Calculated properties

- diamond-cubic Ge in Fd-3m: BLYP density of states within about 0.2 eV of the Fermi energy 0.056 states/eV per atom
- NbSi2 in I4/mmm, #139, on the lattice of MoSi2: LDA density of states within about 0.2 eV of the Fermi energy 0.319 states/eV per atom, ⟨v_F⟩ 6.855 10⁵ m/s